At the SOGGA11 level, a Zn atom occupying a Mg lattice site in Bi₃CsMg₄ in #123 (sublattice concentration 1/16) shows a ΔE_sub of 0.9 eV.

At the TM level, CaHfIr in #129 (remark: doubtful: it includes the strain energy of another functional's geometry) shows a formation energy from the elements of -0.5 eV per atom.

According to HSE06, the FeLa₂O₆Pd(112̄0) surface in #148 (film 11.3 angstroms in thickness) (remark: not the ground state) has a highest spin moment of any atom of 3.937 Bohr magnetons.

At the HSEsol level, a (010)-oriented film of Al₂O₇Si₂ (roughly 12 angstroms thick, using the ordered phase's crystallographic axes, outermost aluminum atoms replaced by indium) shows a calculated minimum direct band gap of 4.359 eV.

At the r²SCAN level, Sn5CdTe3Se3 in P1 shows a directionally averaged hole effective mass (harmonic mean) of 0.173 m_0.

According to r²SCAN, Cs2PdTe2 in Pbam has a mean atomic volume of 39 Å³ per atom.

According to HSE06, a Ga atom occupying a Fe lattice site in Br₅Cs₃Fe in #140 (sublattice concentration 1/4) (remark: doubtful) has a calculated largest eigenvalue gap in the neighborhood of the Fermi level of 1.627 eV.

At the revTPSS level, a P atom occupying a N lattice site (next to 6 Sc) in N₄Sc₃Zr in #221 (sublattice concentration 1/16) (remark: doubtful: it includes the strain energy of another functional's geometry) shows a ΔE_sub of 3.0 eV.

At the PET-OMAD-S (machine-learned potential) level, an Au atom occupying a Pt lattice site in BaMgPt₂Zn in #119 (sublattice concentration 1/10) shows a ΔE_sub of 0.3 eV.

At the PBEsol level, the CoFeSi(101̄0) surface in #189 (film 15.2 angstroms in thickness) shows a specific surface energy of 2.8 J/m².

According to PET-OMAD-S (machine-learned potential), AsBiP₄Y₆ in #12 has a shear modulus (VRH average) of 49.17 GPa, a VRH-averaged elastic modulus E of 123.0 GPa, a max. Γ phonon freq. (computed cell) of 293.3 cm^-1, an energy of mixing ΔE_mix (reference states: Y₆As₅Bi and Y₆P₅Bi, both in space group C2/m) of 2.543 meV/atom, a Poisson's ratio (Hill) of 0.251 and a polycrystalline longitudinal sound velocity of 5.178 km/s.

At the HLE16 level, the HgSe₂Zn(1 0 0) surface in #33 (film 7.2 angstroms in thickness) shows a VBM depth below vacuum of 7.2 eV.

According to HISS+SOC, the double perovskite Ca₂MgO₆W(0 1 0) surface (film 8.3 angstroms in thickness) has an EA of 2.9 eV.

At the MACE-MPA-0+D3(BJ) (machine-learned potential) level, Ga₈Se₅Te₃ in #156 shows a B_0 of 34 GPa.

According to r²SCAN, the (010) surface of LaYNiCu in Amm2 (7.5 Å film) has a nearest-neighbor distance averaged over all atoms of 2.684 Å, a distance between the top and bottom atomic planes of the slab of 5.751 Å and a minimum atomic pair distance r_min of 2.527 Å.

At the PBEsol level, Nb5Cu in P4/mmm shows a mean atomic volume of 17 Å³ per atom.

At the LDA+SOC level, an isolated sheet of Mo₄SSe₇ in #160 (N = 2 layers) (remark: doubtful) shows an EA of 4.1 eV.

According to TASK, a sheet of ZrTiSe2Te2 in P2/m (1 layer) has an E_vac − E_F of 4.9 eV.

At the r²SCAN level, the BrFOSn₂(1 1 0) surface in #67 (film 5.1 angstroms in thickness) shows a specific surface energy of 0.1 J/m².

At the r²SCAN level, the Mo₅Ta₂(0 0 1) surface in #139 (film 11.1 angstroms in thickness) shows a calculated bandgap of 0.0 eV.

At the r²SCAN level, a Si atom occupying a Ga lattice site in Ga₄InSb₅ in #82 (sublattice concentration 1/12) shows a cell length a of 9.843 Å, a c-axis length of 6.240 Å, an average distance from the impurity site to the 4 nearest atoms of 2.634 Å and a relative variation of the volume per atom of 0.761 %.

At the r²SCAN level, a neutral vacant La site in rock-salt LaSb in #225 (32-atom simulation cell, Sb-rich chemical potentials) shows an E_f of 3.1 eV.

According to LDA (VWN), SrEuCa12 in R-3 has a total magnetic moment per atom of 0.5 μB/atom.

According to AM05, a Ge atom occupying a Bi lattice site (site 1 of 2) in Bi₂KMg₂Na in #99 (sublattice concentration 1/8) has a ΔE_sub of 1.1 eV.

At the HSE06 level, the Cs₂I₆Po(1 1 1) surface in #225 (film 6.8 angstroms in thickness) shows a calculated minimum direct band gap of 2.852 eV.

According to PBEsol, neutral antisite Mg on the Cd sublattice (site 1 of 3) in Cd₅MgTe₆ in #115 (24-atom simulation cell, with respect to the elemental phases) has an E_f of -0.9 eV.

According to PET-OMat-S (machine-learned potential), As₄Fe₄PSb₃ in #8 has a formation energy from the elements of -0.1 eV per atom.

At the r²SCAN+rVV10 level, a neutral Zr vacancy in ZrPtS3Te in P3m1 (24-atom cell, from the pure elements) shows an E_f of 8.8 eV.

According to mBEEF, KNa2NiO2 in I4/mmm (remark: doubtful: the run may have ended in a false, metastable or unconverged electronic or spin state) has an electronic DOS in a window of about ±0.4 eV centered on the Fermi energy of 0.453 states/eV per atom, a spin polarization near E_F of -100 % and a highest spin moment of any atom of 0.747 Bohr magnetons.

According to LDA, SeTa₂ in #129 (remark: doubtful: it includes the strain energy of another functional's geometry) has a formation energy from the elements of -0.5 eV per atom.

At the HSE06 level, a neutral vacant Se site (site 4 of 5) in S₃Se₅Zn₈ in #160 (48-atom host supercell) shows an average outward displacement of the defect's nearest neighbors of -0.313 Å and a maximum displacement of a host atom from its unrelaxed position of 0.590 Å.

At the PBEsol level, Cd2SnPbP3Sb in P1 shows a mean atomic volume of 28 Å³ per atom.